DFT results

Compound & Symmetry & Functional & Mean distance from the Ag site to its first shell of neighbours [Å] \\
\hline
monoclinic Ag$_3$Au$_3$H$_4$F$_2$ & No. 8 & DFT-PBEsol & 2.202 \\